Computed values

PBEsol run on TiSnTe₄ (space group I4̄, No. 82) finished: G_VRH = 6.96 GPa, Young's modulus (Voigt–Reuss–Hill average) = 18.32 GPa, c11 = 20.38 GPa, c12 = 13.69 GPa, c13 = 14.00 GPa, c33 = 26.40 GPa
PET-OMat-S (machine-learned potential) run on In₃Al₂P₄Sb (space group R3m, No. 160) finished: G_VRH = 27.06 GPa, Young's modulus (Voigt–Reuss–Hill average) = 70.27 GPa, c11 = 93.86 GPa, c12 = 36.32 GPa, c13 = 37.11 GPa, c33 = 116.4 GPa
MACE-MPA-0 (machine-learned potential) run on barium aluminum niobate (space group Fm3̄m, No. 225) finished: G_VRH = 93.32 GPa, Young's modulus (Voigt–Reuss–Hill average) = 234.1 GPa, Hill-averaged Poisson ratio = 0.254, longitudinal sound speed in the polycrystalline material = 6.735 km/s, polycrystalline shear wave velocity = 3.867 km/s, Debye characteristic temperature from elastic data = 543.1 K
EAM (force field) run on AgCu₅ (space group Cmmm, No. 65) finished: G_VRH = 18.84 GPa, Young's modulus (Voigt–Reuss–Hill average) = 53.44 GPa, Hill-averaged Poisson ratio = 0.418, longitudinal sound speed in the polycrystalline material = 3.842 km/s, polycrystalline shear wave velocity = 1.440 km/s, Debye characteristic temperature from elastic data = 207.1 K
HSE06 run on MnGaAl₂ (space group I4/mmm, No. 139) (remark: doubtful) finished: G_VRH = 48.82 GPa, Young's modulus (Voigt–Reuss–Hill average) = 118.8 GPa, c11 = 138.6 GPa, c12 = 49.00 GPa, c13 = 24.66 GPa, c33 = 154.9 GPa
PBEsol run on Cd3Hg2SeTe4 (space group R3m) finished: G_VRH = 13.93 GPa, Young's modulus (Voigt–Reuss–Hill average) = 37.71 GPa, c11 = 66.11 GPa, c12 = 34.10 GPa, c13 = 29.29 GPa, c33 = 69.14 GPa
PET-OMAD-S (machine-learned potential) run on Al₄BNP₄ (space group R3m, No. 160) finished: G_VRH = 51.19 GPa, Young's modulus (Voigt–Reuss–Hill average) = 131.7 GPa, c11 = 163.9 GPa, c12 = 63.81 GPa, c13 = 59.53 GPa, c33 = 240.5 GPa
PET-OMat-S+D3(BJ) (machine-learned potential) run on AgHgAlTe3 (space group Cm) finished: G_VRH = 13.07 GPa, Young's modulus (Voigt–Reuss–Hill average) = 35.73 GPa, Hill-averaged Poisson ratio = 0.366, longitudinal sound speed in the polycrystalline material = 3.145 km/s, polycrystalline shear wave velocity = 1.444 km/s, Debye characteristic temperature from elastic data = 153.1 K
PBEsol run on HgCu₂SiS₂Se₂ (space group Fmm2, No. 42) finished: G_VRH = 26.67 GPa, Young's modulus (Voigt–Reuss–Hill average) = 71.57 GPa, Hill-averaged Poisson ratio = 0.342, longitudinal sound speed in the polycrystalline material = 4.348 km/s, polycrystalline shear wave velocity = 2.132 km/s
r2SCAN run on TaNb2Mn3Co3Ga3 (space group Imm2) finished: G_VRH = 124.6 GPa, Young's modulus (Voigt–Reuss–Hill average) = 315.8 GPa, highest zone-center phonon frequency of the computed cell = 294.2 cm⁻¹, enthalpy of mixing ΔH_mix from the F4̄3m end members TaMnCoGa and NbMnCoGa = -0.133 meV atom⁻¹, Hill-averaged Poisson ratio = 0.267, longitudinal sound speed in the polycrystalline material = 6.295 km/s
r2SCAN run on K₂ThAu₂Te₄ (space group C2/m, No. 12) (remark: doubtful: the cell is unstable against strain in DFT) finished: G_VRH = 7.63 GPa, Young's modulus (Voigt–Reuss–Hill average) = 19.74 GPa, Hill-averaged Poisson ratio = 0.294, longitudinal sound speed in the polycrystalline material = 2.006 km/s, polycrystalline shear wave velocity = 1.084 km/s, Debye characteristic temperature from elastic data = 110.6 K
PBEsol run on Ga₄S₄TeSe (space group Imm2, No. 44) finished: G_VRH = 19.71 GPa, Young's modulus (Voigt–Reuss–Hill average) = 47.81 GPa, highest zone-center phonon frequency of the computed cell = 380.1 cm⁻¹, enthalpy of mixing ΔH_mix from the I41md end members Ga₂S₂Te and Ga₂S₂Se = 1.658 meV atom⁻¹, Hill-averaged Poisson ratio = 0.213, longitudinal sound speed in the polycrystalline material = 3.629 km/s
SevenNet-0 (machine-learned potential) run on Cu₆Zn₂N (space group P4/mmm, No. 123) finished: G_VRH = 19.09 GPa, Young's modulus (Voigt–Reuss–Hill average) = 54.13 GPa, c11 = 183.6 GPa, c12 = 88.03 GPa, c13 = 90.61 GPa, c33 = 112.6 GPa
MACE-MPA-0 (machine-learned potential) run on Ag2HgGeS2Se2 (space group C2) finished: G_VRH = 12.06 GPa, Young's modulus (Voigt–Reuss–Hill average) = 33.17 GPa, Hill-averaged Poisson ratio = 0.375, longitudinal sound speed in the polycrystalline material = 3.238 km/s, polycrystalline shear wave velocity = 1.448 km/s, Debye characteristic temperature from elastic data = 164.9 K
SevenNet-0 (machine-learned potential) run on rubidium hexafluoroiridate(V) (space group R3̄m, No. 166) finished: G_VRH = 3.30 GPa, Young's modulus (Voigt–Reuss–Hill average) = 9.22 GPa, c11 = 21.96 GPa, c12 = 12.34 GPa, c13 = 8.44 GPa, c33 = 29.28 GPa
LDA run on MgLu₃O (space group Pm3̄m, No. 221) finished: G_VRH = 61.74 GPa, Young's modulus (Voigt–Reuss–Hill average) = 151.1 GPa, c11 = 169.2 GPa, c12 = 52.29 GPa, c44 = 64.04 GPa, Hill-averaged Poisson ratio = 0.224